Calculated properties

TaMoS4 in P-6m2, -1% biaxial strain in the (0001) plane
functional: PBE+D3(BJ)
atomic volume: 17.7 Å³/atom